Calculated properties

ordered GaTe₀.₃₇₅Se₀.₆₂₅ [Cm] | PET-OMAD-S+D3(BJ) (machine-learned potential) | formation energy -0.40 eV per atom
Cd₆Zn₃HgSe₂Te₈ [Pm] | PET-MAD-S 1.6 (machine-learned potential) | formation energy -0.57 eV per atom